Computed values

We ran RPBE on rescaled r²SCAN geometries on Cl migration by the interstitial mechanism in CuAl2 (space group I4/mcm) (remark: not checked against measurements) and found that its 3D migration energy barrier E_m without zero-point correction is 1.60 eV and its E_m for 3D diffusion (incl. r2SCAN ZPE) is 1.58 eV. When an O atom (bonded to 3 In and 1 Zn; 2.81 Å from the defect) (the lower in shift of 2 such) at an O vacancy holding one H (charge +1; as H on metal; the missing O was bonded to 4 In; nearest metals In at 2.2 Å, In at 2.3 Å, In at 2.5 Å, In at 2.7 Å and Zn at 2.9 Å) in amorphous In-Zn oxide (In:Zn = 5:1) is calculated with DFT (r2SCAN) (remark: not checked against measurements; a learned potential made the glass; without the cell's charged background, about 0.2 eV higher per unit of positive charge; with the core hole its sign may differ), the O 1s XPS binding energy shift (initial-state approximation) referenced to the mean of all O sites in the defect-free film is 0.13 eV and the initial-state O 1s core-level binding energy shift relative to the same atom in the defect-free structure is 0.16 eV.